First-principles data

dolomite-type C2MgO6Sr / an optimally tuned hybrid (PBE-based, with a spin-orbit correction) / computed energy difference ΔEg between the smallest direct and fundamental band gaps using the optimally tuned (OT) hybrid: 0.24 eV
KSTl in P2_1/m / an optimally tuned hybrid (PBE-based, with a spin-orbit correction) / computed energy difference ΔEg between the smallest direct and fundamental band gaps using the optimally tuned (OT) hybrid: 0.24 eV
lutetium oxychloride in Pmmn / an optimally tuned hybrid (PBE-based, with a spin-orbit correction) / computed energy difference ΔEg between the smallest direct and fundamental band gaps using the optimally tuned (OT) hybrid: 0.00 eV
K2Ti2O5 in C2/m / an optimally tuned hybrid (PBE-based) / computed energy difference ΔEg between the smallest direct and fundamental band gaps using the optimally tuned (OT) hybrid: 0.02 eV / SR exact-exchange weight from optimal tuning: 24.8 % / spatial spread of the Wannier orbital on which the hybrid functional is tuned: 1.12 Å²
AsPO4 in Pnma / an optimally tuned hybrid (PBE-based, with a spin-orbit correction) / computed energy difference ΔEg between the smallest direct and fundamental band gaps using the optimally tuned (OT) hybrid: 0.03 eV
YCuOSe in R-3m / an optimally tuned hybrid (PBE-based, with a spin-orbit correction) / computed energy difference ΔEg between the smallest direct and fundamental band gaps using the optimally tuned (OT) hybrid: 0.06 eV
LaAgO2 in R-3m / an optimally tuned hybrid (PBE-based, with a spin-orbit correction) / computed energy difference ΔEg between the smallest direct and fundamental band gaps using the optimally tuned (OT) hybrid: 0.00 eV
M'-type lutetium tantalate / an optimally tuned hybrid (PBE-based, with a spin-orbit correction) / computed energy difference ΔEg between the smallest direct and fundamental band gaps using the optimally tuned (OT) hybrid: 0.31 eV
LiYTe2 in R-3m / an optimally tuned hybrid (PBE-based, with a spin-orbit correction) / computed energy difference ΔEg between the smallest direct and fundamental band gaps using the optimally tuned (OT) hybrid: 1.28 eV
AlC2LiN4 in Pbcn / an optimally tuned hybrid (PBE-based) / computed energy difference ΔEg between the smallest direct and fundamental band gaps using the optimally tuned (OT) hybrid: 0.02 eV / SR exact-exchange weight from optimal tuning: 35.3 % / spatial spread of the Wannier orbital on which the hybrid functional is tuned: 3.23 Å²
lutetium stannate in Fd-3m / an optimally tuned hybrid (PBE-based, with a spin-orbit correction) / computed energy difference ΔEg between the smallest direct and fundamental band gaps using the optimally tuned (OT) hybrid: 0.00 eV
KLiMoO4 in P63 / an optimally tuned hybrid (PBE-based, with a spin-orbit correction) / computed energy difference ΔEg between the smallest direct and fundamental band gaps using the optimally tuned (OT) hybrid: 0.00 eV
BeO16S4Sc2 in P-4 / an optimally tuned hybrid (PBE-based) / computed energy difference ΔEg between the smallest direct and fundamental band gaps using the optimally tuned (OT) hybrid: 0.06 eV / SR exact-exchange weight from optimal tuning: 41.5 % / spatial spread of the Wannier orbital on which the hybrid functional is tuned: 3.44 Å²
Ba2GaO6Sb in Fm-3m / an optimally tuned hybrid (PBE-based, with a spin-orbit correction) / computed energy difference ΔEg between the smallest direct and fundamental band gaps using the optimally tuned (OT) hybrid: 0.00 eV
alpha-V2O5 in Pmmn / an optimally tuned hybrid (PBE-based) / computed energy difference ΔEg between the smallest direct and fundamental band gaps using the optimally tuned (OT) hybrid: 0.36 eV / SR exact-exchange weight from optimal tuning: 19.0 % / spatial spread of the Wannier orbital on which the hybrid functional is tuned: 1.07 Å²
defect chalcopyrite CdAl2Se4 in I-4 / an optimally tuned hybrid (PBE-based, with a spin-orbit correction) / computed energy difference ΔEg between the smallest direct and fundamental band gaps using the optimally tuned (OT) hybrid: 0.00 eV
antimony(III) oxyfluoride in Pca2_1 / an optimally tuned hybrid (PBE-based, with a spin-orbit correction) / computed energy difference ΔEg between the smallest direct and fundamental band gaps using the optimally tuned (OT) hybrid: 0.00 eV
Ba2CdH6 in I4/mmm / an optimally tuned hybrid (PBE-based, with a spin-orbit correction) / computed energy difference ΔEg between the smallest direct and fundamental band gaps using the optimally tuned (OT) hybrid: 1.18 eV
ilmenite sodium antimonate / an optimally tuned hybrid (PBE-based, with a spin-orbit correction) / computed energy difference ΔEg between the smallest direct and fundamental band gaps using the optimally tuned (OT) hybrid: 0.14 eV
LaAuO2(SeO4) in P-1 / an optimally tuned hybrid (PBE-based, with a spin-orbit correction) / computed energy difference ΔEg between the smallest direct and fundamental band gaps using the optimally tuned (OT) hybrid: 0.10 eV
CuHfSe3Tl in Cmcm / an optimally tuned hybrid (PBE-based, with a spin-orbit correction) / computed energy difference ΔEg between the smallest direct and fundamental band gaps using the optimally tuned (OT) hybrid: 0.05 eV
As4ClCsO6 in P6/mmm / an optimally tuned hybrid (PBE-based, with a spin-orbit correction) / computed energy difference ΔEg between the smallest direct and fundamental band gaps using the optimally tuned (OT) hybrid: 0.21 eV
TmHCl2 in P63/mmc, permittivity: PBEsol / an optimally tuned hybrid (PBE-based, from PBEsol's permittivity) (remark: 4f levels left out) / computed energy difference ΔEg between the smallest direct and fundamental band gaps using the optimally tuned (OT) hybrid: 0.00 eV / SR exact-exchange weight from optimal tuning: 38.0 % / spatial spread of the Wannier orbital on which the hybrid functional is tuned: 1.68 Å²
Cd2SnS4 in Imma / an optimally tuned hybrid (PBE-based, with a spin-orbit correction) / computed energy difference ΔEg between the smallest direct and fundamental band gaps using the optimally tuned (OT) hybrid: 0.12 eV
KScSe2 in R-3m / an optimally tuned hybrid (PBE-based, with a spin-orbit correction) / computed energy difference ΔEg between the smallest direct and fundamental band gaps using the optimally tuned (OT) hybrid: 0.88 eV
Ca2N2Zn in I4/mmm / an optimally tuned hybrid (PBE-based, with a spin-orbit correction) / computed energy difference ΔEg between the smallest direct and fundamental band gaps using the optimally tuned (OT) hybrid: 0.31 eV
RbSc(SO4)2 in R-3 / an optimally tuned hybrid (PBE-based, with a spin-orbit correction) / computed energy difference ΔEg between the smallest direct and fundamental band gaps using the optimally tuned (OT) hybrid: 0.10 eV
La2N5NbSi in Ima2 / an optimally tuned hybrid (PBE-based, with a spin-orbit correction) / computed energy difference ΔEg between the smallest direct and fundamental band gaps using the optimally tuned (OT) hybrid: 0.21 eV
Br3Sn in R-3 / an optimally tuned hybrid (PBE-based, with a spin-orbit correction) / computed energy difference ΔEg between the smallest direct and fundamental band gaps using the optimally tuned (OT) hybrid: 0.24 eV
BeFO3P in P2_1 / an optimally tuned hybrid (PBE-based) / computed energy difference ΔEg between the smallest direct and fundamental band gaps using the optimally tuned (OT) hybrid: 0.14 eV / SR exact-exchange weight from optimal tuning: 38.8 % / spatial spread of the Wannier orbital on which the hybrid functional is tuned: 1.27 Å²
Au2Ba3O6 in C2/m / an optimally tuned hybrid (PBE-based, with a spin-orbit correction) / computed energy difference ΔEg between the smallest direct and fundamental band gaps using the optimally tuned (OT) hybrid: 0.00 eV
BiFO2Pb in P4/nmm / an optimally tuned hybrid (PBE-based, with a spin-orbit correction) / computed energy difference ΔEg between the smallest direct and fundamental band gaps using the optimally tuned (OT) hybrid: 0.25 eV